Calculated properties

HfCp2Me2 adsorbed on amorphous SiO2 with 4.1 Si-CH3 per nm², coverage 0.69 per nm², intact | rev-vdW-DF2//r2SCAN+rVV10 (remark: not checked against measurements; one small patch, and a learned potential made the glass) | adsorption energy, negative when adsorption is favourable: -0.57 eV